formula & symmetry & functional & calculated widest gap in the density of states around E$_{F}$ [eV] & calculated E$_{gap}$ (HOMO-LUMO) [eV] \\
\hline
tetragonal Cs$_{2}$PtH$_{4}$ & P4$_{2}$/mnm & HSE06 & 4.386 & 4.386 \\